Sr3Hf2TiPt6 (Cmmm) by AM05 (remark: doubtful: it includes the strain energy of another functional's geometry) → energy of mixing from SrHfPt2 and SrTiPt2 in the P4/mmm structure 4.081 meV/atom